Computed values

r2SCAN run on zinc-blende Si0.5Ge0.5, Ni_i center, 0 charge state in the ordered alloy (remark: such values missed their lab check; one k-point can split like atoms by about 0.3 eV) finished: Ge 2p binding-energy shift from the defect-free crystal in the initial-state approximation (average of 3 atoms 2.4 Å from the defect center) = -0.01 eV, Ge 2p binding-energy shift from the defect-free crystal in the initial-state approximation (average of 3 atoms 3.4 Å from the defect center) = -0.02 eV, initial-state shift in Ge 2p core-electron binding energy (ΔCEBE) from its perfect-crystal value, for a single atom 3.9 Å from the defect center = 0.02 eV, Ge 2p binding-energy shift from the defect-free crystal in the initial-state approximation (average of 3 atoms 4.6 Å from the defect center) = 0.05 eV
r2SCAN run on germanium (Ge), O_i center, expt. lattice, Q = 0 (remark: such values missed their lab check; one k-point can split like atoms by about 0.3 eV) finished: Ge 2p binding-energy shift from the defect-free crystal in the initial-state approximation (average of 2 atoms 1.8 Å from the defect center) = -0.24 eV, Ge 2p binding-energy shift from the defect-free crystal in the initial-state approximation (average of 2 atoms 2.9 Å from the defect center) = -0.19 eV, Ge 2p binding-energy shift from the defect-free crystal in the initial-state approximation (average of 2 atoms 3.3 Å from the defect center) = -0.15 eV, Ge 2p binding-energy shift from the defect-free crystal in the initial-state approximation (average of 2 atoms 3.5 Å from the defect center) = 0.04 eV, Ge 2p binding-energy shift from the defect-free crystal in the initial-state approximation (average of 2 atoms 3.6 Å from the defect center) = -0.06 eV, Ge 2p binding-energy shift from the defect-free crystal in the initial-state approximation (average of 4 atoms 3.9 Å from the defect center) = 0.04 eV
r2SCAN run on rutile germanium dioxide (space group P42/mnm, #136), F_O center, charge state +1 (remark: such values missed their lab check) finished: Ge 2p binding-energy shift from the defect-free crystal in the initial-state approximation (average of 2 atoms 2.0 Å from the defect center) = 0.72 eV, initial-state shift in Ge 2p core-electron binding energy (ΔCEBE) from its perfect-crystal value, for a single atom 2.1 Å from the defect center = 0.57 eV, initial-state shift in O 1s core-electron binding energy (ΔCEBE) from its perfect-crystal value, for a single atom 2.4 Å from the defect center = 0.70 eV, O 1s binding-energy shift from the defect-free crystal in the initial-state approximation (average of 4 atoms 2.6 Å from the defect center) = 0.42 eV, O 1s binding-energy shift from the defect-free crystal in the initial-state approximation (average of 4 atoms 2.7 Å from the defect center) = 0.43 eV, O 1s binding-energy shift from the defect-free crystal in the initial-state approximation (average of 2 atoms 2.9 Å from the defect center) = 0.37 eV